First-principles data

| compound | space group | method | result |
|---|---|---|---|
| rhombohedral AgMg$_2$NpO$_6$ | R3, No. 146 | r2SCAN meta-GGA | principal component of the electric field gradient at the silver site 3.64 ×10²¹ V/m²; (V$_{xx}$ − V$_{yy}$)/V$_{zz}$ at the Ag site 0.00 |
| monoclinic Mg$_2$Ag$_5$Au$_5$ | C2/m, No. 12 | r2SCAN meta-GGA | interband ε$_2$ at 0.5 eV 133; interband ε$_2$ at 0.75 eV 60; interband ε$_2$ at 1 eV 25; interband ε$_2$ at 1.25 eV 13; interband ε$_2$ at 1.5 eV 7.7; interband ε$_2$ at 2 eV 4.1 |